DFT results

When cleavage fracture on a (111) plane decorated with Pb_Al substitutional defects in cubic Al (#225) (Γ_Pb = 3.63 nm⁻² (1 per 4 primitive 2D cells), cell charge q = 0, cleaved between atomic planes spaced by 2.30 Å) is calculated with PBEsol on rescaled r2SCAN geometries (remark: the same calculation in r2SCAN missed its lab check), the E_seg per Pb atom (bulk → relaxed cleavage surface, negative values weaken cohesion) is -1.66 eV and the relative change in relaxed W_sep vs. the pure crystal is -48.7 %.